LiAg₂₃RuSb₇O₃₂ (space group C2) was studied in r²SCAN, where its calculated density equals 7.49 g/cc, its decomposition energy (negative if stable) equals 15 meV per atom and its cohesive energy Ec equals 3.64 eV per atom. Al₃MoO₆ (space group P2₁/m) was studied in r²SCAN+U, where its calculated density equals 4.37 g/cc and its decomposition energy (negative if stable) equals 37 meV per atom. RhPO₄ (rhodium phosphate) (space group Pnma) was studied in r²SCAN, where its K0 equals 142 GPa. Within the study of doping limits (r²SCAN+rVV10, against HSE06's band edges), Mg₅TeSe₂S₂ (space group I-4m2) is found to have a p-type Fermi-level pinning energy above the valence-band maximum of 0.07 eV, an upper limit of the Fermi level under n-type doping, measured down from the CBM of -0.66 eV and a larger of the doping-limit offsets EC − E_lim(n) and E_lim(p) − EV of 0.07 eV. Au2GaAlO4 (space group P-3m1) was studied in HSE, where its V/N equals 12 Å³ per atom. Within r²SCAN+U ΔSCF, Gd₂LuYSi₂O₁₀ (space group P-1) is found to have a Stokes shift ΔS for Ce³⁺ ions of 0.68 eV. Within r²SCAN+rVV10, at 300 K with vibrations, ordered K₂Te₀.₅Se₀.₅ (space group P4/mmm) is found to have a vibrationally corrected r²SCAN volume at 300 K of 41.67 Å³ per atom. NaLiS (space group P4/nmm) was studied in r²SCAN, where its calculated density equals 1.97 g/cc, its decomposition energy (negative if stable) equals -10 meV per atom and its cohesive energy Ec equals 3.27 eV per atom. The (103) surface plane of Sr₂ZrGeO₆ (space group I4/m) was studied in r²SCAN, where its surface energy equals 1.4 J m⁻². In the lab, NaInS2 (R-3m) shows a band gap of 2.3 eV. Within evGW0, NaInS₂ (space group R-3m) is found to have a calculated band gap of 3.4 eV. Sc3HgC (space group Pm-3m) was studied in r²SCAN, where its modulus of rigidity equals 68 GPa and its Young's modulus E equals 167 GPa. PdBi₃ (space group Ccce) was studied in r²SCAN, where its V/N equals 28 Å³ per atom. Hf₃Ta₂W₂B₆C₄ (space group P-6m2) was studied in r²SCAN, where its formation energy per atom equals -0.6 eV per atom. Within r²SCAN, Ti₅Ta₂Si₂N₁₀ (space group P-3m1) (no spin) is found to have a formation energy per atom of -1.5 eV per atom. Within r²SCAN, the (100) surface plane of ZnBeSiO₄ (space group I-4) is found to have a surface energy of 1.5 J m⁻². Within HSE, rhombohedral tricalcium silicate is found to have a calculated band gap of 4.8 eV.